Q: What does TASK give for an O vacancy with added H near the interface of amorphous HfO2 on monolayer MoS2 (1.1 Å into the amorphous HfO2 from interface 1) (remark: one site in one model; a metastable level in HSE06; the passivant doesn't stay bonded at the defect; includes a wider rearrangement of the stack; a broken-symmetry spin state; its depth differs with its charge; the same calculation in HSE06 missed its lab check)?
A: The E(0/-1) − Ev, 1L-MoS2 is 1.61 eV.

Task: estimate the HSE06+D3(BJ) result for a Mo vacancy near the interface of a-SiO2 on single-layer MoS2 (3.1 Å into monolayer MoS2 from interface 2, site bonded to 6 S) (remark: one site in one model; the carrier is trapped on other atoms nearby; this method missed its lab check).
Answer: E(-1/-2) − Ev, 1L-MoS2 1.52 eV, ε(-1/-2) below the CBM of monolayer MoS2 0.60 eV, -1/-2 trap level above the valence band edge of amorphous SiO2 4.30 eV and (-1/-2) charge transition level below the CBM of amorphous SiO2 3.17 eV